Calculated properties

At the r2SCAN+rVV10 level, monoclinic Na3CeU2Se6 (#12) shows a hole eff. mass (a direction) of 2.0 m_0, a hole effective mass along the b axis of 2.1 m_0 and an out-of-plane hole effective mass (⊥ ab) of 37 m_0.

At the r2SCAN+rVV10 level, monoclinic C20H10Br2N2 (#15) shows an electric field gradient Vzz at N of -9.91 ×10²¹ V/m², a (Vxx − Vyy)/Vzz at the N site of 0.31, an absolute value of the nuclear quadrupole coupling constant of nitrogen of 4.90 MHz, a highest nuclear quadrupole resonance frequency of nitrogen of 4.05 MHz, an electric field gradient Vzz at Br of 78.0 ×10²¹ V/m² and a (Vxx − Vyy)/Vzz at the Br site of 0.11.

At the r2SCAN+U level, monoclinic ScMoO2 (#15) shows a pressure coefficient of the band gap dE_g/dP of -10.4 meV/GPa, a calculated derivative of the band gap with respect to ln V of 1.42 eV, a calculated aV (lowest direct gap) of 2.22 eV, a logarithmic volume derivative of the magnetic moment of 0.56 and a bulk modulus of 137 GPa.

At the r2SCAN+U+rVV10 shifted to the HSE06 gap level, monoclinic CoMnBr4 (#12) shows a refractive index at 589 nm normal to the bc plane of 1.99, a RI at 589 nm (along c) of 2.05 and a nb(589 nm) of 2.05.

At the r²SCAN level, hexagonal ZrNiPdAl (#186) shows a mean imaginary part of the interband dielectric function from 800 to 2500 nm of 22.

At the r²SCAN level, orthorhombic Pd7Cu2Ag3 (#69) shows a mean imaginary part of the interband dielectric function from 800 to 2500 nm of 33.

According to r²SCAN, orthorhombic caustic potash (KOH) (#36) has an average atomic basin volume of potassium from Bader analysis of 19.7 Å3, an average atomic basin volume of oxygen from Bader analysis of 19.0 Å3 and an average atomic basin volume of hydrogen from Bader analysis of 2.1 Å3.

At the r²SCAN level, orthorhombic HoRhGe (#62) shows a number of electrons in occupied 5d states per Ho atom of 2.1, a mean energy of the filled holmium 5d states measured from the Fermi level of -2.63 eV, a number of electrons in occupied 4d states per Rh atom of 8.3, a mean energy of the filled rhodium 4d states measured from the Fermi level of -2.74 eV, a number of electrons in occupied 4s states per Ge atom of 1.3 and a mean energy of the filled germanium 4s states measured from the Fermi level of -9.25 eV.

At the r2SCAN+rVV10 level, C15H9Br3N2O4S (P-1) shows a ⟨q_Bader⟩(C) of 0.18 e, a ⟨q_Bader⟩(H) of 0.24 e, a ⟨q_Bader⟩(O) of -1.30 e, a ⟨q_Bader⟩(N) of -1.38 e, a ⟨q_Bader⟩(S) of 3.21 e and a ⟨q_Bader⟩(Br) of -0.04 e.

According to r²SCAN, orthorhombic Mg6Ag5Au (#65) has a R at λ = 450 nm of 83 %, a R at λ = 550 nm of 80 %, a R at λ = 633 nm of 72 % and a R at λ = 650 nm of 71 %.

According to r²SCAN, tetragonal Sr2CaPd2 (#127) has a mean atomic volume of 28.5 A^3/atom.

According to r²SCAN, tetragonal VNi5Zn2 (#139) has an ε″ (interband, 0.5 eV) of 37, an ε″ (interband, 0.75 eV) of 40, an ε″ (interband, 1 eV) of 56, an ε″ (interband, 1.25 eV) of 63, an ε″ (interband, 1.5 eV) of 58 and an ε″ (interband, 2 eV) of 39.